Q: What does HSE06-D3//r2SCAN+rVV10 give for Bi(OtBu)3 adsorbed on α-cristobalite SiO2(101) with 4.9 single silanols per nm² (0.61 intact molecules per nm²) (remark: the same calculation in r2SCAN+rVV10 missed its lab check)?
A: The adsorption energy E_ads (negative = exothermic) is -1.76 eV.

Task: estimate the ωB97M-V//r2SCAN+rVV10 result for SiI4/Si(100)-p(2×2), clean surface with buckled dimers (0.85 intact molecules per nm²) (remark: the same calculation in r2SCAN+rVV10 missed its lab check; at best metastable, as a reacted form is lower in r2SCAN+rVV10).
Answer: adsorption energy E_ads (negative = exothermic) -0.81 eV

Task: estimate the optB88-vdW//rev-vdW-DF2 result for O2 on Si-terminated NiSi2(111) (remark: the same calculation in rev-vdW-DF2 missed its lab check; some starts fell apart, so it may be short-lived).
Answer: E_ads (negative if bound) -2.05 eV and energy of formation from H2O(g) and H2(g) 2.72 eV

Task: estimate the RPBE//rev-vdW-DF2 result for HCOOH adsorbed on Ru(0001) precovered with 5.9 CO per nm² (1.02 nm² cell) (remark: the same calculation in rev-vdW-DF2 missed its lab check on clean surfaces).
Answer: E_ads (negative if bound) 0.37 eV and ΔΔE_ads vs. clean surface (positive = weaker binding) 0.55 eV

Task: estimate the rev-vdW-DF2//r2SCAN+rVV10 result for dicobalt hexacarbonyl tert-butylacetylene adsorbed on chlorinated monoclinic HfO2(-111), with 2.3 terminal Cl and 6.9 bridging Cl per nm² (coverage 0.76 per nm², intact) (remark: not checked against measurements).
Answer: adsorption energy E_ads (negative = exothermic) -0.68 eV

Task: estimate the RPBE//rev-vdW-DF2 result for CH4 adsorbed on the CH3-precovered Al-terminated θ-CuAl2(001) surface (8.2 CH3/nm²) (slab cell with a surface area of 1.46 nm²) (remark: the same calculation in rev-vdW-DF2 missed its lab check on clean surfaces).
Answer: E_ads (negative if bound) 0.05 eV and ΔΔE_ads vs. clean surface (positive = weaker binding) 0.00 eV

Q: What does r2SCAN+rVV10 give for NH3 adsorbed on 4H-SiC(000-1), with one H on each top C atom (coverage 1.02 per nm², intact) (remark: not checked against measurements)?
A: The adsorption energy E_ads (negative = exothermic) is -0.14 eV.

Q: What does RPBE//rev-vdW-DF2 give for TaF4 on Si-terminated TaSi2(10-12) (remark: the same calculation in rev-vdW-DF2 missed its lab check)?
A: The E_ads (negative if bound) is -1.49 eV and the E_f [reference phases: Ta(s), HF(g), H2(g)] is -4.52 eV.

Q: What does RPBE-D3//r2SCAN+rVV10 give for SiH2Cl2 adsorbed at a hydroxylated β-Ga2O3(010) surface with 5.8 singly coordinated and 5.8 bridging OH per nm² (0.73 intact molecules per nm²) (remark: not checked against measurements; at best metastable, as a reacted form is lower in r2SCAN+rVV10; a bond of the surface opens)?
A: The adsorption energy E_ads (negative = exothermic) is -0.48 eV.

Q: What does ωB97M-V//r2SCAN+rVV10 give for O3 adsorbed on the hydroxylated bixbyite In2O3 (111) surface (3.4 bridging OH nm⁻²) (0.56 intact molecules per nm²) (remark: not checked against measurements)?
A: The adsorption energy E_ads (negative = exothermic) is -0.30 eV.

Q: What does r2SCAN+rVV10 give for oxygen adatom on a clean rhenium (0001) surface (areal density of adsorbates: 0.95 nm⁻²) (remark: this method missed its lab check)?
A: The adsorption energy E_ads (negative = exothermic) is -6.74 eV and the binding energy relative to ½ O2 (negative = more stable than ½ O2) is -3.90 eV.

Q: What does RPBE-D3//r2SCAN+rVV10 give for atomic H adsorbed on bare GaAs(110) (coverage 0.74 per nm²) (remark: the same calculation in r2SCAN+rVV10 missed its lab check)?
A: The adsorption energy E_ads (negative = exothermic) is -1.57 eV and the binding energy relative to ½ H2 (negative = more stable than ½ H2) is 0.71 eV.

Q: What does optB88-vdW//rev-vdW-DF2 give for atomic I adsorbed on Ni(111) (remark: the same calculation in rev-vdW-DF2 missed its lab check)?
A: The E_ads (negative if bound) is -3.14 eV and the energy of formation from HI(g) and H2(g) is -2.06 eV.

Task: estimate the r2SCAN+rVV10//rev-vdW-DF2 result for CF4 adsorbed on Ir(211) (remark: the same calculation in rev-vdW-DF2 missed its lab check).
Answer: E_ads (negative if bound) -0.28 eV and ΔEf (vs. HF(g), CH4(g), H2(g)) 2.25 eV

Q: What does r2SCAN+rVV10 give for ZrCl4/β-Si3N4(0001) with 6.0 F nm⁻² and 6.0 NH nm⁻² (0.67 intact molecules per nm²) (remark: not checked against measurements)?
A: The adsorption energy E_ads (negative = exothermic) is -0.68 eV.

Q: What does rev-vdW-DF2 give for NH2 adsorbed on bare TiN(100) (coverage 0.86 per nm², intact) (remark: the same calculation in r2SCAN+rVV10 missed its lab check)?
A: The adsorption energy E_ads (negative = exothermic) is -2.93 eV.